Compound; Space group; Case; experiment; Functional; Remark; Result
tetragonal HfPd2Ag; P4/mmm, No. 123; Ta substituting for Hf, substitution level 1/8; -; MS-B86bl; -; electronic DOS in a window of about ±0.4 eV centered on the Fermi energy 0.388 states/eV per atom
orthorhombic NbMoPtAl5; Pmm2, No. 25; -; -; PET-OMat-S (machine-learned potential); -; volume 16 Å3/atom
rhombohedral nickel (Ni); R-3m, No. 166; (0001) face, 12.0 Å thin film; -; HISS; doubtful: the cells may be in different spin or electronic states, so their differences needn't come from the stated change; "electronic DOS in a window of about ±0.2 eV centered on the Fermi energy 0.211 states/eV per atom; spin polarisation of the electronic states near the Fermi level 4.33 %; largest on-site spin moment 1.006 μ_B"
orthorhombic Sr2AuGe3; Fmmm, No. 69; Ag substituting for Au, substitution level 1/4; -; HSE06; -; electronic DOS in a window of about ±0.4 eV centered on the Fermi energy 0.161 states/eV per atom
monoclinic Hf2Zr4PtAu3Ni2Al6; Cm, No. 8; -; -; r2SCAN; -; ΔEf -0.8 eV atom⁻¹
triclinic Sb2SnSe5; P1, No. 1; -; -; rVV10; -; "calculated widest gap in the density of states around EF 0.871 eV; calculated E_LUMO − E_HOMO 0.871 eV"
rhombohedral BaRhCu2; R3m, No. 160; neutral Rh on the Cu site (site 2 of 2), simulation box of 32 atoms; -; HSE06; doubtful: the average over energy may be far from the value at the Fermi level itself, and can even change the other way; electronic DOS in a window of about ±0.4 eV centered on the Fermi energy 0.381 states/eV per atom
orthorhombic MgHg2Te3; Imm2, No. 44; -; -; HSE06; -; calculated Eg 0.9 eV
WMoGe2Si2; Amm2; neutral Ge-on-Si antisite (next to 3 Ge, 3 Mo, 2 Si and 2 W), 36-atom cell, from the pure elements; -; r2SCAN; -; E_f 0.6 eV
wurtzite ZnO; P63mc; -; band gap 3.3 eV (298 K); PBEsol; -; "calculated widest gap in the density of states around EF 0.680 eV; calculated E_LUMO − E_HOMO 0.680 eV"
hexagonal PbSiGe3O9; P-6c2, No. 188; -; -; HSE06; doubtful: it includes the strain energy of another functional's geometry; mixing enthalpy with respect to P-6c2 PbSi4O9 and P-6c2 PbGe4O9 36.36 meV per atom
tetragonal Nb2MoZn; P4/mmm, No. 123; -; -; BEEF-vdW; -; electronic DOS in a window of about ±0.4 eV centered on the Fermi energy 0.603 states/eV per atom
trigonal PdNi; P3m1, No. 156; -; -; PBEsol; without LO-TO splitting; top zone-centre optical mode 284 cm⁻¹
tetragonal Mn2Co(001); I4_1/amd, No. 141; 10.4 Å thin film; -; PBEsol; "not the ground state; doubtful: the cells may be in different spin or electronic states, so their differences needn't come from the stated change"; electron work function 4.6 eV
trigonal Ga2TeS; P-3m1, No. 164; 2D sheet, 1L; -; LDA; doubtful; electron affinity (EA) 4.2 eV
monoclinic CdZn4Se2Te3(010); Cm, No. 8; 6.3 Å thin film; -; HSE06; -; electron affinity (EA) 3.4 eV
ZrS2; P63mc; Sb substituting for Zr, 1 in 8; -; PET-OMat-S+D3(BJ) (machine-learned potential); -; substitution energy E_sub 4.4 eV
wolframite-type nickel(II) molybdate; -; Hf substituting for Mo, substitution level 1/4; -; SCAN+rVV10; not the ground state; "cell spin magnetic moment 6 μ_B; largest on-site spin moment 1.433 μ_B"
chalcopyrite CuBSe2; I-42d; Ti substituting for Cu, 1 in 8; -; PBEsol; -; calculated E_LUMO − E_HOMO 0.000 eV
laitakarite (Bi4Se3); -; -; -; PBEsol+D3(BJ); -; calculated E_LUMO − E_HOMO 0.000 eV
15R-carborundum; -; Mo substituting for Si (site 5 of 5), x_Mo = 2.86%; -; PBEsol+DMFT; -; "largest local d moment surviving at long times in the paramagnet 1.699 μ_B; largest instantaneous d-shell magnetic moment 2.242 μ_B"
Sr2Pt3NiAl4; P-4m2; neutral Al vacancy (site 1 of 3), 30-atom cell, from the pure elements; -; HSE06; doubtful: it includes the strain energy of another functional's geometry; E_f 2.1 eV
tetragonal MgAg2Cu(100); I4/mmm, No. 139; 8.0 Å thin film; -; TM; -; electronic DOS in a window of about ±0.2 eV centered on the Fermi energy 0.351 states/eV per atom
orthorhombic Ga3Al2AsNP3; C222_1, No. 20; -; -; PBEsol; -; calculated Eg 1.1 eV
tetragonal InGa4As2Sb3(100); I-4m2, No. 119; 6.4 Å thin film; -; MACE-MPA-0 (machine-learned potential); -; surface energy per unit area 0.4 J/m2
monoclinic Rb2TiBr4I2(010); C2/m, No. 12; 15.0 Å thin film; -; PET-OMAD-S (machine-learned potential); -; surface energy per unit area 0.1 J/m2
D022 TaPd3; I4/mmm, No. 139; Ca substituting for Pd (site 2 of 2), substitution level 1/27; -; PET-OMat-S (machine-learned potential); -; substitution energy E_sub 2.3 eV
trigonal HfZr3Al2C2; P3m1, No. 156; neutral Al vacancy (next to 6 Al and 6 Zr), 32 atoms per supercell, pure elements as reference; -; PBEsol; -; E_f 2.7 eV
tetragonal Ti2PdCu2; P4/nmm, No. 129; neutral Ti on the Pd site, simulation box of 40 atoms; -; GAM; -; electronic DOS in a window of about ±0.4 eV centered on the Fermi energy 0.777 states/eV per atom
MoCuAl4; I4/mmm; neutral Mo vacancy, 24-atom cell, from the pure elements; -; r2SCAN; -; E_f 3.9 eV
rhombohedral ZnInF6(11-20); R-3, No. 148; 10.5 Å thin film; -; mTASK; -; calculated Eg 0.0 eV
monoclinic copper(I) chromite (CuCrO2); C2/m, No. 12; -; CuCrO2 (R-3m): band gap 3.2 eV; optB88-vdW; -; "calculated widest gap in the density of states around EF 1.331 eV; calculated E_LUMO − E_HOMO 1.331 eV"